First-principles data

* 3-fold V_O beside the dopant in Mg-doped HfO2 (5 nm) on SiO2 (3.4 nm): VASP (PBEsol, Makov-Payne) E_B 1.79 eV, program/erase window 2.79 V, log10 of the retention time in seconds 5.76, log₁₀ of the erasing time in s -3.37
* uncomplexed niobium point defect in HfO2 with μ(O) at −1 eV relative to its reference: our DFT code (r2SCAN, Freysoldt) E_B 0.000 eV